Cd2OS in I-42d was studied in DFT (r2SCAN), where its formation energy equals -1.0 eV/atom.

SrCaSn2O6 in Pmn21 was studied in DFT (r2SCAN), where its formation energy equals -2.5 eV/atom.

Within r²SCAN+U+rVV10, W2NCl8 in P-1 is found to have a formation energy of -0.9 eV/atom.

Within r²SCAN+rVV10, CuBiO2 in P21/m is found to have a formation energy of -1.0 eV/atom.

Within DFT (r2SCAN), Sc2Se2S in Immm is found to have a formation energy of -2.0 eV/atom.

Within r²SCAN+rVV10, NbCuCs2Se4 in Fddd is found to have a formation energy of -1.2 eV/atom.

Cu2ScO4 in C2/c was studied in DFT (r2SCAN), where its formation energy equals -1.8 eV/atom.

Within DFT (r2SCAN), Lu4Sr3O9 in R3 is found to have a formation energy of -3.5 eV/atom.

Within DFT (r2SCAN), ZnHo2S4 in Pnma is found to have a formation energy of -2.0 eV/atom.

HfTe5 in Cm was studied in r²SCAN+rVV10, where its formation energy equals -0.5 eV/atom.

MoHfO4 in I41/amd was studied in r²SCAN+U, where its formation energy equals -2.9 eV/atom.

Within DFT (r2SCAN), AlBa4SbO8 in Cmmm is found to have a formation energy of -2.8 eV/atom.